Calculated properties

[hybrid DFT (HSE06)] orthorhombic zinc diarsenide (ZnAs2) (Pna21), cell parameters taken from ZnP2: mean distance to the nearest neighbour = 2.308 Å, mean distance from the As site to its 4 nearest neighbours = 2.334 Å
[DFT (r2SCAN)] Zn2Sc6O (Fm-3m), on the lattice of Mg2Sc6O: mean distance to the nearest neighbour = 2.453 Å, mean distance from the Zn site to its 12 nearest neighbours = 3.216 Å
[DFT (r2SCAN)] Ni2In-type MnCoGe, (10-10) plane strained biaxially by +2.4%, remaining dimensions unchanged: mean distance to the nearest neighbour = 2.476 Å, shortest distance from Ge to its first shell of neighbours = 2.360 Å, longest distance from Ge to its first shell of neighbours = 2.757 Å
[DFT (PBEsol)] hexagonal intermetallic Zr2PtPdAl2 (P-6m2), cell parameters taken from Zr2PtPdGa2: mean distance to the nearest neighbour = 2.680 Å, mean distance from the Al site to its 3 nearest neighbours = 2.576 Å
[hybrid DFT (HSE06)] monoclinic antimony(III) sulfide (Sb2S3) (P21/m), cell parameters taken from Sb2Se3: mean distance to the nearest neighbour = 2.513 Å, mean distance from the S site to its first shell of neighbours = 2.808 Å
[DFT (r2SCAN)] tetragonal Cs2HgGeSe4 (I-42m), uniaxially strained by -3.6% along [110], zero transverse strain: mean distance to the nearest neighbour = 2.722 Å, shortest distance from Hg to its first shell of neighbours = 2.730 Å, longest distance from Hg to its first shell of neighbours = 2.732 Å
[DFT (r2SCAN)] cubic intermetallic W2MoCr (Fm-3m), cell parameters taken from V2MoCr: mean distance to the nearest neighbour = 2.583 Å, mean distance from the W site to its 8 nearest neighbours = 2.583 Å
[DFT (PBEsol)] rhombohedral rubidium gallium indium chloride RbGaIn2Cl6 (R3), cell parameters taken from RbScIn2Cl6: mean distance to the nearest neighbour = 2.602 Å, mean distance from the Ga site to its 6 nearest neighbours = 2.389 Å